NaCa₂PuBr₈ (P2/m)
functional: r²SCAN+U
average net Bader charge per Na atom: 0.88 e
average net Bader charge per Ca atom: 1.58 e
average net Bader charge per Pu atom: 1.98 e
average net Bader charge per Br atom: -0.75 e

Ti₂RhIr (Cmmm)
functional: r2SCAN meta-GGA
average interband dielectric loss factor ε″ over the 800–2500 nm band: 20

orthorhombic perovskite CaCrO₃
functional: r²SCAN+U
elastic stiffness constant C44: 118 GPa
elastic stiffness constant C55: 111 GPa
elastic stiffness constant C66: 118 GPa

CaHf₂N₃ (Immm)
functional: r2SCAN meta-GGA
absolute value of eQV_zz/h at the hafnium nucleus: 1427 MHz
highest pure quadrupole resonance frequency of hafnium: 301 MHz